[GGA-PBEsol] V5Pb (space group Cmmm, No. 65): volume per atom = 14.5 Å³/atom
[r2SCAN meta-GGA] Zr3NbZn2 (space group P4/mmm): volume per atom = 19.1 Å³/atom